DFT results

Compound	Space group	Functional	Result
CrRu3	Pmm2	r2SCAN	field gradient Vzz (Cr) -0.94 ×10²¹ V/m²; field gradient's asymmetry (Cr) 0.82; quadrupole coupling size (Cr) 3.42 MHz; highest NQR line (Cr) 1.89 MHz
MgV4O9	P4/n	r2SCAN+U	electrons per atom (filled shells, V 3d) 3.0; band centre from the valence band top (filled shells, V 3d) -3.35 eV; electrons per atom (filled shells, O 2p) 4.9; band centre from the valence band top (filled shells, O 2p) -3.94 eV
TlPdF4	C2/c	r2SCAN	sizes of spin moments (with spin-orbit coupling, Pd) 0.54 μB
Ca3GaN3	Cmce	r2SCAN	energy of formation -0.90 eV/atom